## Mn(PO₄)(OH) [P1̄]
r2SCAN+U results
magnetic moment: 0.4 μB/atom

## Tl₂HgNp₃O₁₂ [C2/m]
r2SCAN results
magnetic moment: 0.1 μB/atom

## CeEuP₂ [R3̄m]
r2SCAN+rVV10 results
magnetic moment: 1.8 μB/atom

## VClF [C2/m]
r2SCAN+U+rVV10 results
magnetic moment: 0.0 μB/atom

## fluorite PuO₂
r2SCAN+U results
magnetic moment: 0.0 μB/atom

## La₆CoIrIn₂ [I4/mmm]
r2SCAN results
magnetic moment: 0.0 μB/atom

## Sr₂VCl₆ [P2₁/c]
r2SCAN+U+rVV10 results
magnetic moment: 0.3 μB/atom

## ScCo₆Sn₆ [P6/mmm]
r2SCAN results
magnetic moment: 0.0 μB/atom

## Ir2O5 [C2/c]
r2SCAN results
magnetic moment: 0.0 μB/atom

## CaLa₄N₄ [I4/m]
r2SCAN results
magnetic moment: 0.1 μB/atom

## HfV2Pd9 [I4/mmm]
r2SCAN results
magnetic moment: 0.0 μB/atom

## NpI₄ [C2/c]
r2SCAN+rVV10 results
magnetic moment: 0.0 μB/atom

## BiPdSnO6 [P-31c]
r2SCAN results
magnetic moment: 0.0 μB/atom

## Ni₄IrCu₄ [I4/mmm]
r2SCAN results
magnetic moment: 0.3 μB/atom

## Rb₃Np₂ZrSe₆ [C2/m]
r2SCAN+rVV10 results
magnetic moment: 0.8 μB/atom

## Sc₂FeCo₃ [R3̄m]
r2SCAN results
magnetic moment: 0.8 μB/atom

## BaIr₂F₁₂ [P1̄]
r2SCAN+rVV10 results
magnetic moment: 0.0 μB/atom

## UNp2HfN4 [P2/m]
r2SCAN results
magnetic moment: 0.0 μB/atom

## GdIr₂B₂ [Fddd]
r2SCAN results
magnetic moment: 1.5 μB/atom

## hureaulite (Mn₅(HPO₄)₂(PO₄)₂·4H₂O)
r2SCAN+U results
magnetic moment: 0.1 μB/atom

## MnPd6Al [P4/mmm]
r2SCAN results
magnetic moment: 0.6 μB/atom

## Li₃Tl₃CrBr₈ [C2/m]
r2SCAN+U+rVV10 results
magnetic moment: 0.3 μB/atom

## MnCr3Te8 [R-3m]
r2SCAN+rVV10 results
magnetic moment: 0.9 μB/atom

## CuC₁₀N₂H₈Br₄ [P1̄]
r2SCAN+rVV10 results
magnetic moment: 0.0 μB/atom